{"compound": "Ti3Si", "space_group": "Pm-3n", "method": "r²SCAN-L", "density of states within about 0.2 eV of the Fermi level [states/eV per atom]": 1.506}
{"compound": "HgWO4", "space_group": "I4_1/a, #88", "method": "DFT-PBEsol", "mean electron mass [electron masses]": 0.53}
{"compound": "RhAg5", "space_group": "P4/mmm", "method": "HSEsol", "volume [Å³ per atom]": 16.3}
{"compound": "Ba2IrZnO6", "space_group": "Fm-3m, #225", "system": "at 6 GPa", "method": "AM05+U", "remark": "not the ground state; doubtful", "volume [Å³ per atom]": 12.2}
{"compound": "Cs2CaCl2I2", "space_group": "I4/mmm, #139", "system": "+3% uniaxial strain along [100]", "method": "DFT-PBEsol", "volume [Å³ per atom]": 40.0}
{"compound": "Y4Hf3ZrSb4", "space_group": "C2/m, #12", "method": "DFT-PBEsol", "density of states within about 0.4 eV of the Fermi level [states/eV per atom]": 0.904}
{"compound": "Al6PAs2Sb3", "space_group": "P3m1, #156", "method": "PET-OMat-S (machine-learned potential)", "lowest optical phonon at the zone centre (negative if imaginary) [cm⁻¹]": 35.11, "mean lattice thermal conductivity at 300 K [W/(m K)]": 18.20, "lattice thermal conductivity across the c axis at 300 K [W/(m K)]": 21.57, "lattice thermal conductivity along the c axis at 300 K [W/(m K)]": 11.47, "mean lattice thermal conductivity at 300 K with a single isotope of each element [W/(m K)]": 18.39}
{"compound": "CsNaCdS2", "space_group": "I-4m2", "method": "LDA+U", "lowest optical phonon at the zone centre (negative if imaginary) [cm⁻¹]": 48.96, "mean electronic relative permittivity": 4.956, "long-wavelength refractive index (mean over directions)": 2.226, "birefringence (extraordinary less ordinary index)": -0.134}